Relaxed structures from a DFT study of a Si dangling bond (backed by two Si and one Ge, a model of the Pb1 centre) near the interface of SiO2 on Si0.5Ge0.5(001) strained to Si

They can include metastable forms and reference structures, such as a clean host or a free molecule. Learned potentials proposed many of the starting structures, and made any amorphous part.

A reaction's end (Ge44H7O69Si89, charge -1), relaxed in r2SCAN:
209
Lattice="10.8886 0 0 0 10.8886 0 0.5626 0.159 30.5215" pbc="T T T"
O 2.872 8.155 0.132
O 8.387 2.663 0.255
Si 4.4 4.149 0.629
Si 1.698 7.082 0.59
Si 3.942 9.318 0.626
Si 1.317 1.247 0.707
Si 9.144 9.101 0.745
Si 7.288 1.54 0.767
Si 9.45 3.782 0.848
Si 7.507 7.346 0.762
Si 2.807 5.394 1.871
Ge 5.627 8.228 1.945
Ge 5.722 2.798 2.046
Si 8.317 5.494 2.001
Ge 0.144 8.228 1.963
Si 2.812 10.876 1.997
Si 8.286 10.818 2.118
Ge 0.114 2.638 2.183
Ge 4.215 6.761 3.309
Ge 4.222 1.383 3.359
Si 1.544 4.084 3.403
Ge 9.722 6.788 3.433
Si 1.498 9.55 3.429
Si 7.026 4.155 3.474
Si 6.888 9.55 3.488
Ge 9.63 1.26 3.56
Si 2.885 8.173 4.742
Si 2.898 2.761 4.795
Ge 5.566 5.43 4.836
Si 8.315 8.188 4.8
Si 8.329 2.759 4.855
Ge 0.184 5.397 4.86
Ge 0.157 10.805 4.932
Ge 5.54 10.895 4.874
Ge 1.56 1.378 6.231
Si 4.207 4.078 6.243
Ge 1.585 6.819 6.222
Ge 6.986 6.818 6.229
Si 4.165 9.503 6.221
Ge 6.975 1.391 6.254
Si 9.674 4.059 6.259
Si 9.625 9.479 6.278
Si 2.887 5.423 7.647
Si 8.314 5.399 7.623
Ge 5.587 8.206 7.64
Si 2.851 10.845 7.632
Si 8.305 10.86 7.649
Ge 0.169 2.738 7.671
Ge 5.598 2.768 7.667
Ge 0.162 8.166 7.653
Ge 4.195 1.345 9.02
Ge 9.664 6.754 9.036
Ge 9.651 1.339 9.076
Si 1.56 4.084 9.05
Si 7.003 4.088 9.07
Ge 4.225 6.799 9.077
Si 1.527 9.525 9.061
Si 6.965 9.54 9.056
Si 2.897 2.743 10.436
Si 8.312 8.154 10.397
Si 8.323 2.746 10.484
Ge 5.633 5.411 10.494
Ge 11.054 5.38 10.462
Si 2.873 8.202 10.464
Ge 11.042 10.841 10.495
Ge 5.57 10.88 10.452
Si 9.609 9.46 11.818
Ge 1.586 1.368 11.861
Ge 6.929 1.39 11.884
Si 4.232 4.055 11.864
Si 9.687 4.058 11.892
Ge 1.555 6.777 11.861
Ge 7.034 6.812 11.901
Si 4.197 9.561 11.868
Ge 10.993 8.138 13.226
Ge 5.586 8.218 13.234
Si 8.227 10.775 13.175
Ge 11.09 2.728 13.284
Si 2.948 5.414 13.253
Si 8.388 5.408 13.311
Si 2.884 10.884 13.315
Ge 5.564 2.776 13.377
Ge 9.624 1.21 14.492
Si 1.55 9.414 14.565
Si 1.631 4.085 14.657
Si 7.028 4.133 14.73
Ge 4.212 6.886 14.671
Si 6.924 9.523 14.695
Ge 4.202 1.354 14.842
Ge 9.706 6.776 14.79
Si 10.981 10.681 15.833
Si 8.335 2.588 15.931
Si 2.579 7.95 16.047
Ge 0.308 5.379 16.129
Ge 5.822 5.712 16.088
Si 8.291 8.207 16.092
Si 3.05 2.981 16.204
Ge 5.584 10.803 16.24
O 1.095 0.863 16.565
Si 10.038 3.557 17.147
Si 3.861 9.443 17.281
Si 7.327 1.099 17.428
Si 4.304 4.555 17.354
Si 9.492 9.714 17.357
Si 0.789 1.997 17.681
O 2.281 2.664 17.676
Ge 6.943 7.165 17.774
O 8.456 10.883 17.901
O 3.213 5.597 18.014
H 3.03 10.438 18.025
Si 1.59 5.804 18.097
H 9.608 3.966 18.498
O 5.123 3.858 18.579
O 10.064 8.952 18.704
O 6.925 1.942 18.779
Si 5.286 8.527 18.845
O 1.167 7.178 18.88
O 0.359 1.216 19.039
H 1.127 4.718 18.999
Si 6.41 3.346 19.391
O 7.602 4.451 19.462
O 9.607 6.423 19.503
Si 10.658 7.674 19.508
Si 8.025 6.02 19.654
O 5.858 9.854 19.676
O 4.786 7.502 20.05
Si 10.942 1.255 20.614
O 5.893 3.091 20.892
O 9.348 1.203 20.971
O 10.993 8.162 21.018
O 0.687 2.619 21.177
O 7.74 6.336 21.246
Si 5.625 10.415 21.177
O 4.638 0.801 21.299
O 0.707 10.801 21.267
O 3.287 3.015 21.504
Si 4.583 7.678 21.643
Si 4.735 2.357 21.735
O 7.046 10.897 21.759
O 1.595 4.993 21.905
Si 10.929 9.485 21.937
O 3.051 7.295 22.004
O 4.952 9.21 22.042
Si 8.58 0.304 22.088
Si 1.803 3.372 22.053
O 9.36 9.783 22.221
O 5.525 6.69 22.507
Si 7.024 6.122 22.683
Si 2.334 6.101 22.82
O 7.001 4.564 23.159
O 5.214 2.546 23.279
O 0.801 9.214 23.333
O 8.656 1.071 23.505
O 1.557 2.847 23.562
O 3.472 5.268 23.619
O 1.347 6.718 23.935
O 7.728 6.974 23.875
Si 6.202 3.522 24.117
H 2.013 3.268 24.298
Si 0.679 8.084 24.475
O 10.034 7.764 24.782
Si 8.078 1.246 24.992
O 7.179 2.592 25.011
O 5.338 4.397 25.173
Si 3.918 5.149 25.153
Si 8.596 7.228 25.211
O 7.21 10.815 25.413
O 2.75 4.231 25.817
O 4.035 6.603 25.834
O 1.377 8.606 25.82
O 9.339 1.459 25.986
O 8.739 5.823 26.025
O 7.963 8.372 26.181
O 5.448 8.851 26.205
Si 6.897 9.571 26.414
H 2.828 10.611 26.361
O 0.784 2.681 26.661
Si 4.562 7.684 26.919
Si 2.161 9.447 26.954
Si 10.172 2.236 27.126
Si 2.057 3.566 27.114
O 9.383 3.615 27.482
Si 8.995 5.195 27.495
O 3.281 8.429 27.578
O 3.157 2.624 27.826
O 5.317 4.172 27.917
O 6.936 10.19 27.917
O 5.442 6.854 28.009
O 1.649 4.768 28.102
O 1.114 9.966 28.077
O 10.215 6.037 28.188
O 10.348 1.179 28.349
O 5.414 1.468 28.254
O 7.632 5.363 28.342
Si 4.601 2.839 28.517
Si 6.045 5.466 28.596
Si 6.182 0.242 28.998
Si 0.604 5.536 29.062
Si 11.021 10.774 29.077
O 9.916 9.748 29.685
O 1.425 6.73 29.779
O 5.117 10.22 29.814
H 7.77 7.278 29.851
O 7.27 0.92 29.973
O 4.444 3.144 30.101
O 10.921 4.476 30.126
H 2.456 2.293 30.221
O 5.763 5.4 30.198
O 0.935 0.36 30.391

A reaction's end (Ge44H7O69Si89, charge -1), relaxed in r2SCAN:
209
Lattice="10.8886 0 0 0 10.8886 0 0.5626 0.159 30.5215" pbc="T T T"
O 2.863 8.164 0.126
O 8.379 2.671 0.25
Si 4.408 4.143 0.639
Si 1.693 7.088 0.584
Si 3.936 9.325 0.619
Si 1.318 1.254 0.713
Si 9.144 9.106 0.742
Si 7.286 1.544 0.766
Si 9.446 3.788 0.84
Si 7.504 7.354 0.754
Si 2.803 5.397 1.862
Ge 5.622 8.235 1.935
Si 8.313 5.501 1.993
Ge 0.142 8.234 1.963
Si 2.812 10.883 1.998
Ge 5.726 2.799 2.058
Si 8.285 10.823 2.114
Ge 0.106 2.644 2.179
Ge 4.208 6.769 3.3
Ge 4.217 1.39 3.361
Si 1.537 4.092 3.395
Ge 9.714 6.796 3.428
Si 1.492 9.559 3.428
Si 7.025 4.166 3.475
Si 6.881 9.558 3.479
Ge 9.622 1.269 3.558
Si 2.879 8.18 4.738
Si 2.888 2.772 4.788
Ge 5.558 5.441 4.83
Si 8.306 8.198 4.793
Si 8.325 2.769 4.855
Ge 0.176 5.403 4.851
Ge 0.149 10.816 4.929
Ge 5.535 10.901 4.869
Ge 1.549 1.392 6.226
Ge 6.964 1.401 6.246
Si 4.195 4.091 6.235
Ge 1.572 6.826 6.213
Ge 6.976 6.831 6.222
Si 4.157 9.514 6.216
Si 9.67 4.07 6.256
Si 9.613 9.491 6.271
Si 2.872 5.432 7.641
Si 8.305 5.411 7.611
Ge 0.15 8.176 7.64
Ge 5.578 8.22 7.635
Si 2.841 10.859 7.622
Si 8.292 10.874 7.643
Ge 0.161 2.752 7.673
Ge 5.585 2.779 7.655
Ge 4.18 1.362 9.011
Ge 9.653 6.767 9.025
Si 1.511 9.538 9.044
Ge 9.633 1.355 9.071
Si 1.55 4.097 9.058
Si 6.989 4.102 9.051
Ge 4.206 6.815 9.063
Si 6.952 9.557 9.052
Si 2.892 2.755 10.441
Si 8.306 8.172 10.385
Ge 5.552 10.9 10.446
Si 8.301 2.764 10.474
Ge 5.613 5.424 10.467
Ge 11.035 5.397 10.462
Si 2.853 8.22 10.451
Ge 11.027 10.85 10.479
Ge 1.558 1.378 11.848
Si 9.596 9.479 11.811
Ge 6.904 1.413 11.878
Si 4.23 4.079 11.86
Si 9.66 4.076 11.885
Ge 1.538 6.805 11.856
Ge 7.014 6.824 11.865
Si 4.168 9.582 11.857
Si 2.911 5.416 13.237
Ge 10.956 8.14 13.234
Ge 5.588 8.25 13.194
Si 8.216 10.803 13.153
Ge 11.06 2.731 13.265
Si 8.346 5.432 13.292
Si 2.866 10.913 13.316
Ge 5.559 2.809 13.386
Ge 9.576 1.252 14.484
Si 1.576 4.102 14.633
Ge 4.276 6.844 14.609
Si 1.461 9.488 14.567
Si 7.053 4.132 14.748
Si 6.915 9.547 14.664
Ge 4.153 1.414 14.838
Ge 9.664 6.771 14.781
Si 2.805 8.171 15.933
Si 10.923 10.77 15.871
Si 8.471 2.714 15.984
Ge 11.082 5.307 16.121
Ge 5.827 5.695 16.107
Si 8.269 8.24 16.076
Si 2.965 3.022 16.218
Ge 5.625 10.906 16.167
O 0.976 1.002 16.587
Si 4.217 4.614 17.341
Si 1.801 6.584 17.334
Si 3.983 9.599 17.332
Si 7.333 1.217 17.379
Si 9.426 9.776 17.366
Si 9.878 3.782 17.506
Si 0.651 2.156 17.712
O 2.184 2.764 17.68
Ge 6.951 7.172 17.769
O 3.083 5.692 17.868
O 8.396 10.952 17.901
H 3.055 10.554 18.005
O 4.987 4.005 18.646
O 1.109 7.278 18.645
O 6.777 2.03 18.689
O 9.969 8.993 18.711
Si 5.332 8.545 18.876
O 11.224 1.275 19.06
Si 6.295 3.409 19.381
H 1.493 4.612 19.438
Si 10.647 7.692 19.417
O 7.508 4.479 19.499
H 0.753 4.565 19.496
O 9.617 6.436 19.477
Si 8.043 6.014 19.64
O 5.916 9.833 19.746
O 4.74 7.513 20.025
Si 10.898 1.234 20.626
O 5.81 3.07 20.875
O 11.085 8.128 20.917
O 9.301 1.132 20.971
O 7.781 6.361 21.235
Si 5.622 10.376 21.246
O 0.688 10.768 21.232
O 4.631 0.758 21.339
O 0.606 2.561 21.309
O 3.224 2.94 21.541
Si 4.555 7.634 21.63
Si 4.692 2.323 21.751
Si 10.943 9.422 21.869
O 7.025 10.842 21.882
O 1.55 4.914 22.044
O 3.037 7.207 21.993
Si 8.589 0.207 22.102
Si 1.76 3.292 22.149
O 4.907 9.162 22.063
O 9.357 9.67 22.134
O 5.532 6.648 22.452
Si 7.039 6.111 22.652
Si 2.344 6.044 22.875
O 7.018 4.548 23.113
O 5.207 2.54 23.28
O 0.797 9.15 23.275
O 8.765 0.925 23.538
O 3.516 5.233 23.644
O 1.587 2.745 23.661
O 7.708 6.96 23.87
O 1.401 6.704 24.005
Si 6.235 3.503 24.082
H 2.067 3.178 24.373
Si 0.681 8.072 24.465
O 10.036 7.73 24.757
O 7.245 2.558 24.92
Si 8.124 1.202 24.982
O 5.403 4.369 25.176
Si 3.974 5.11 25.173
Si 8.592 7.214 25.197
O 7.213 10.809 25.431
O 2.81 4.193 25.846
O 4.081 6.569 25.848
O 1.347 8.662 25.799
O 9.355 1.443 26.006
O 8.731 5.812 26.018
O 7.971 8.363 26.171
O 5.454 8.842 26.219
Si 6.905 9.559 26.422
H 2.852 10.615 26.374
O 0.793 2.688 26.675
Si 4.567 7.672 26.926
Si 2.161 9.454 26.944
Si 10.182 2.237 27.136
Si 2.071 3.562 27.134
O 9.383 3.612 27.482
Si 8.991 5.191 27.489
O 3.263 8.406 27.552
O 3.148 2.611 27.872
O 5.302 4.177 27.928
O 6.944 10.175 27.928
O 5.438 6.86 28.038
O 1.657 4.781 28.099
O 1.127 9.973 28.08
O 5.426 1.469 28.243
O 10.211 6.036 28.179
O 7.628 5.357 28.338
O 10.362 1.189 28.367
Si 4.606 2.832 28.531
Si 6.044 5.465 28.606
Si 6.185 0.24 28.995
Si 0.602 5.541 29.054
Si 11.033 10.777 29.081
O 9.924 9.752 29.684
O 1.413 6.738 29.777
H 7.769 7.284 29.844
O 5.107 10.228 29.807
O 7.265 0.919 29.978
O 4.469 3.124 30.118
O 10.919 4.478 30.117
H 2.452 2.31 30.233
O 5.774 5.392 30.209
O 0.947 0.356 30.399

A reaction's end (Ge44H7O69Si89, charge -1), relaxed in r2SCAN:
209
Lattice="10.8886 0 0 0 10.8886 0 0.5626 0.159 30.5215" pbc="T T T"
O 2.862 8.16 0.128
O 8.375 2.668 0.249
Si 4.402 4.143 0.632
Si 1.69 7.086 0.587
Si 3.936 9.319 0.623
Si 1.318 1.246 0.709
Si 9.143 9.103 0.744
Si 7.284 1.54 0.767
Si 9.44 3.785 0.842
Si 7.502 7.351 0.757
Si 2.799 5.392 1.862
Ge 5.62 8.229 1.939
Si 8.308 5.497 1.996
Ge 0.14 8.231 1.965
Si 2.812 10.879 1.999
Ge 5.721 2.798 2.051
Si 8.282 10.82 2.116
Ge 0.102 2.635 2.175
Ge 4.203 6.763 3.303
Ge 4.216 1.387 3.359
Si 1.532 4.085 3.392
Ge 9.711 6.792 3.428
Si 1.49 9.556 3.429
Si 7.019 4.161 3.475
Si 6.878 9.553 3.481
Ge 9.619 1.265 3.56
Si 2.874 8.176 4.74
Si 2.885 2.766 4.787
Ge 0.172 5.397 4.849
Ge 5.554 5.436 4.833
Si 8.304 8.192 4.793
Si 8.319 2.765 4.856
Ge 0.146 10.81 4.931
Ge 5.531 10.898 4.868
Ge 1.548 1.386 6.226
Ge 6.958 1.395 6.247
Si 4.191 4.083 6.236
Ge 1.567 6.819 6.213
Ge 6.973 6.826 6.224
Si 4.154 9.511 6.216
Si 9.664 4.069 6.255
Si 9.609 9.484 6.272
Si 2.867 5.424 7.64
Si 8.302 5.409 7.618
Ge 0.146 8.169 7.644
Ge 5.575 8.216 7.634
Si 2.841 10.856 7.626
Si 8.284 10.864 7.642
Ge 0.156 2.746 7.666
Ge 5.58 2.773 7.659
Ge 4.178 1.358 9.021
Ge 9.646 6.767 9.037
Si 1.51 9.532 9.044
Ge 9.628 1.348 9.059
Si 1.544 4.087 9.054
Si 6.986 4.095 9.055
Ge 4.203 6.809 9.056
Si 6.945 9.552 9.058
Si 2.879 2.749 10.447
Si 2.856 8.213 10.447
Si 8.297 8.173 10.4
Si 8.298 2.747 10.469
Ge 5.609 5.424 10.464
Ge 11.032 5.385 10.46
Ge 11.021 10.848 10.469
Ge 5.549 10.893 10.458
Ge 1.54 6.793 11.845
Si 9.594 9.494 11.816
Ge 1.552 1.359 11.854
Ge 6.912 1.403 11.889
Si 4.229 4.075 11.853
Si 9.659 4.055 11.877
Ge 6.998 6.822 11.874
Si 4.164 9.569 11.865
Si 2.927 5.426 13.235
Ge 10.96 8.136 13.207
Ge 5.6 8.269 13.217
Si 8.207 10.789 13.188
Ge 11.058 2.721 13.273
Si 8.334 5.402 13.271
Si 2.857 10.898 13.322
Ge 5.53 2.78 13.376
Ge 9.58 1.245 14.52
Si 1.618 4.079 14.62
Ge 4.262 6.873 14.624
Si 1.453 9.458 14.571
Si 7.006 4.136 14.726
Ge 9.643 6.77 14.724
Si 6.879 9.585 14.719
Ge 4.203 1.33 14.842
Si 10.909 10.721 15.885
Si 8.371 2.682 15.971
Ge 11.178 5.423 16.03
Si 2.833 8.22 15.99
Si 8.259 8.208 16.043
Ge 5.824 5.713 16.099
Si 3.046 2.976 16.173
Ge 5.799 0.186 16.291
O 1.041 0.892 16.601
Si 10.119 3.672 17.174
Si 4.239 4.595 17.316
Si 4.076 9.69 17.285
Si 1.853 6.601 17.362
Si 9.431 9.673 17.372
Si 0.819 2.04 17.725
O 2.322 2.664 17.671
Ge 6.955 7.168 17.77
Si 7.866 1.423 17.882
O 3.078 5.631 17.854
H 3.126 10.57 18.029
O 8.327 10.726 17.977
H 9.676 4.157 18.49
H 9.013 1.997 18.637
O 4.992 4.017 18.638
O 1.138 7.127 18.732
O 10.043 8.881 18.677
O 6.652 1.969 18.857
Si 5.341 8.569 18.855
O 0.439 1.254 19.094
Si 6.251 3.42 19.439
Si 10.668 7.602 19.45
O 7.525 4.444 19.466
O 9.61 6.363 19.504
Si 8.018 5.998 19.652
O 5.958 9.821 19.752
O 4.734 7.538 20.009
Si 10.932 1.209 20.649
O 5.724 3.222 20.945
O 11.073 8.092 20.944
O 9.336 1.089 20.983
O 7.753 6.326 21.245
Si 5.651 10.385 21.234
O 4.696 0.795 21.306
O 0.586 2.576 21.295
O 0.716 10.742 21.258
O 3.181 2.866 21.635
Si 4.553 7.662 21.614
Si 4.685 2.336 21.792
O 1.583 4.939 21.935
Si 10.961 9.395 21.891
O 7.053 10.821 21.897
O 3.035 7.238 21.989
Si 8.612 0.189 22.127
O 4.902 9.189 22.053
Si 1.72 3.32 22.154
O 9.382 9.655 22.178
O 5.515 6.667 22.448
Si 7.01 6.108 22.666
Si 2.346 6.046 22.831
O 6.995 4.551 23.143
O 5.22 2.505 23.319
O 0.823 9.125 23.293
O 8.771 0.939 23.548
O 3.5 5.219 23.617
O 1.435 2.877 23.68
O 7.681 6.962 23.879
O 1.381 6.66 23.97
Si 6.228 3.496 24.113
H 1.934 3.285 24.394
Si 0.678 8.025 24.462
O 10.025 7.699 24.729
Si 8.128 1.207 24.994
O 7.254 2.568 24.95
O 5.372 4.361 25.187
Si 3.951 5.116 25.154
Si 8.583 7.205 25.195
O 7.218 10.811 25.434
O 2.779 4.22 25.84
O 4.073 6.581 25.814
O 1.331 8.58 25.818
O 9.363 1.436 26.016
O 8.718 5.805 26.019
O 7.985 8.366 26.17
O 5.463 8.837 26.208
H 2.808 10.577 26.318
Si 6.911 9.556 26.42
O 0.794 2.691 26.685
Si 4.569 7.668 26.907
Si 2.145 9.421 26.93
Si 10.185 2.234 27.146
Si 2.072 3.566 27.137
O 9.38 3.607 27.488
Si 8.993 5.187 27.491
O 3.272 8.403 27.545
O 3.163 2.613 27.848
O 5.325 4.162 27.924
O 6.945 10.166 27.929
O 5.438 6.844 28.012
O 1.67 4.772 28.122
O 1.119 9.957 28.066
O 5.426 1.458 28.245
O 10.222 6.03 28.164
O 10.37 1.185 28.375
O 7.636 5.361 28.35
Si 4.614 2.826 28.524
Si 6.049 5.46 28.6
Si 6.187 0.23 28.997
Si 0.602 5.54 29.058
Si 11.037 10.765 29.078
O 9.925 9.746 29.684
O 1.408 6.742 29.779
H 7.765 7.284 29.846
O 5.11 10.218 29.81
O 7.268 0.912 29.977
O 4.463 3.125 30.109
O 10.907 4.485 30.12
H 2.447 2.309 30.231
O 5.764 5.395 30.202
O 0.964 0.336 30.389

A reaction's end (Ge44H7O69Si89, charge -1), relaxed in r2SCAN:
209
Lattice="10.8886 0 0 0 10.8886 0 0.5626 0.159 30.5215" pbc="T T T"
O 2.86 8.169 0.124
O 8.375 2.675 0.246
Si 4.391 4.149 0.633
Si 1.687 7.095 0.582
Si 3.934 9.328 0.623
Si 1.316 1.258 0.706
Si 9.136 9.112 0.741
Si 7.282 1.548 0.764
Si 9.436 3.796 0.842
Si 7.495 7.366 0.756
Si 2.792 5.402 1.863
Ge 5.616 8.243 1.943
Ge 5.715 2.806 2.045
Si 8.301 5.51 1.99
Ge 0.133 8.243 1.957
Si 2.81 10.892 1.993
Si 8.278 10.828 2.116
Ge 0.101 2.65 2.172
Ge 4.194 6.779 3.302
Ge 4.21 1.401 3.359
Si 1.525 4.099 3.396
Ge 9.702 6.81 3.424
Si 1.482 9.571 3.42
Si 7.007 4.181 3.463
Si 6.872 9.569 3.485
Ge 9.612 1.284 3.557
Si 2.867 8.196 4.733
Si 2.879 2.781 4.787
Si 8.31 2.796 4.837
Ge 0.162 5.415 4.848
Ge 5.544 5.449 4.829
Si 8.298 8.21 4.792
Ge 5.525 0.026 4.871
Ge 0.139 10.824 4.924
Ge 1.542 1.397 6.226
Ge 6.957 1.431 6.234
Si 4.181 4.101 6.236
Si 9.651 4.087 6.249
Ge 1.564 6.837 6.21
Ge 6.966 6.84 6.222
Si 4.144 9.526 6.214
Si 9.604 9.502 6.271
Si 2.857 5.438 7.639
Si 8.29 5.424 7.622
Ge 0.143 8.191 7.642
Ge 5.564 8.232 7.629
Si 2.83 10.862 7.633
Si 8.278 10.9 7.62
Ge 5.573 2.796 7.656
Ge 11.028 2.762 7.651
Ge 4.164 1.378 9.014
Si 1.514 4.104 9.039
Ge 9.632 6.8 9.03
Si 6.933 9.6 9.019
Ge 9.63 1.362 9.061
Si 6.974 4.113 9.064
Ge 4.195 6.821 9.06
Si 1.505 9.541 9.06
Si 2.85 2.766 10.422
Si 8.289 8.247 10.353
Ge 5.54 10.912 10.444
Si 8.3 2.763 10.465
Ge 5.597 5.44 10.481
Ge 11.015 5.405 10.452
Si 2.848 8.215 10.461
Ge 11.014 10.856 10.49
Si 4.184 4.078 11.842
Ge 7.003 6.899 11.824
Si 9.587 9.499 11.838
Ge 1.552 1.377 11.869
Ge 6.921 1.407 11.877
Si 9.65 4.077 11.876
Ge 1.531 6.781 11.861
Si 4.158 9.591 11.858
Si 8.331 5.5 13.197
Ge 10.95 8.125 13.222
Ge 5.572 8.271 13.213
Si 8.211 10.817 13.208
Ge 11.049 2.747 13.281
Ge 5.51 2.797 13.315
Si 2.896 5.402 13.276
Si 2.853 10.885 13.342
Ge 9.621 1.237 14.534
Si 6.793 4.419 14.472
Ge 4.199 6.907 14.627
Si 1.427 9.453 14.593
Si 1.597 4.046 14.695
Si 6.925 9.532 14.704
Ge 4.215 1.374 14.82
Ge 9.651 6.741 14.76
H 7.659 3.479 15.554
Si 10.903 10.714 15.905
Si 2.753 8.191 16.004
Ge 11.128 5.344 16.14
Ge 5.763 5.788 16.076
Si 8.295 8.203 16.079
Si 3.078 2.942 16.206
Ge 5.656 10.888 16.222
Si 8.64 2.395 16.3
O 1.108 0.842 16.587
Si 4.274 4.568 17.304
Si 10.257 3.553 17.439
Si 1.861 6.531 17.424
Si 3.987 9.597 17.367
Si 9.452 9.674 17.424
Si 7.382 1.004 17.602
O 2.489 2.491 17.729
Si 0.957 1.932 17.776
Ge 6.962 7.155 17.77
O 3.111 5.579 17.906
H 3.117 10.539 18.126
O 8.331 10.657 18.144
O 5.11 3.908 18.542
O 10.126 8.86 18.684
H 9.85 3.913 18.811
O 1.186 7.073 18.811
O 6.838 1.894 18.871
Si 5.352 8.523 18.881
O 0.492 1.106 19.098
Si 6.36 3.353 19.387
O 7.602 4.41 19.42
O 9.624 6.354 19.496
Si 10.701 7.578 19.482
Si 8.036 5.976 19.638
O 5.935 9.821 19.733
O 4.767 7.504 20.047
Si 10.989 1.165 20.656
O 5.817 3.169 20.889
O 9.384 1.093 20.963
O 11.071 8.069 20.985
O 0.671 2.554 21.229
O 7.742 6.296 21.224
Si 5.659 10.389 21.223
O 4.697 0.793 21.286
O 0.749 10.717 21.321
O 3.256 2.931 21.553
Si 4.575 7.659 21.649
Si 4.734 2.344 21.746
O 7.072 10.844 21.843
O 1.6 4.939 21.926
Si 10.963 9.375 21.931
O 3.052 7.247 22.016
Si 8.629 0.204 22.102
Si 1.784 3.318 22.103
O 4.932 9.193 22.057
O 9.382 9.66 22.177
O 5.538 6.673 22.488
Si 7.033 6.1 22.67
Si 2.357 6.042 22.836
O 7.015 4.544 23.144
O 5.245 2.512 23.279
O 0.808 9.104 23.337
O 8.767 0.959 23.521
O 1.526 2.822 23.617
O 3.514 5.213 23.613
O 7.733 6.955 23.86
O 1.385 6.638 23.976
Si 6.239 3.489 24.107
H 1.984 3.247 24.35
Si 0.691 7.997 24.501
O 10.048 7.665 24.793
O 7.252 2.555 24.948
Si 8.138 1.2 24.98
O 5.375 4.346 25.177
Si 3.958 5.111 25.153
Si 8.587 7.187 25.213
O 7.237 10.795 25.411
O 2.778 4.219 25.827
O 4.084 6.575 25.813
O 1.368 8.55 25.842
O 9.378 1.43 25.993
O 8.683 5.781 26.029
O 7.98 8.355 26.169
O 5.467 8.837 26.194
H 2.824 10.563 26.334
Si 6.915 9.554 26.413
O 0.798 2.691 26.664
Si 4.588 7.662 26.906
Si 2.168 9.408 26.954
Si 10.194 2.225 27.132
Si 2.074 3.565 27.128
O 9.382 3.591 27.48
Si 8.991 5.169 27.498
O 3.3 8.394 27.564
O 3.168 2.613 27.833
O 5.329 4.164 27.92
O 6.944 10.176 27.915
O 5.474 6.841 27.996
O 1.67 4.767 28.116
O 10.228 6.023 28.144
O 1.136 9.944 28.081
O 5.426 1.461 28.243
O 10.383 1.173 28.354
O 7.649 5.337 28.378
Si 4.614 2.829 28.521
Si 6.058 5.455 28.606
Si 6.189 0.235 28.994
Si 0.605 5.542 29.052
Si 11.044 10.761 29.08
O 9.923 9.75 29.678
O 1.411 6.746 29.767
H 7.749 7.303 29.846
O 5.115 10.219 29.806
O 7.273 0.918 29.97
O 4.452 3.134 30.103
O 10.9 4.495 30.114
H 2.435 2.312 30.213
O 5.75 5.403 30.201
O 0.958 0.345 30.392
